Computed values

Calculations on I1 Nb1 P1 (P6̄m2, No. 187) (at 0.5 GPa) with rev-vdW-DF2 yield an average volume per atom of 24.9 Å³ per atom.

With PET-OMAD-S (machine-learned potential), we obtain for C2 Nb1 Si1 (P6₃mc, No. 186) (at 5 GPa) a lowest zone-center optical phonon frequency (negative if imaginary) of 77.21 cm-1.

Calculations on As1 Pd2 Sb1 Sr1 (I4mm, No. 107) with LAK yield a DOS within ~0.2 eV of EF of 0.373 states/eV per atom.

With SevenNet-l3i5 (machine-learned potential), we obtain for Bi2 Cl1 I2 N1 (P4̄m2, No. 115) (remark: without LO-TO splitting) a highest phonon wavenumber at q = 0 (without LO–TO splitting) of 282 cm-1.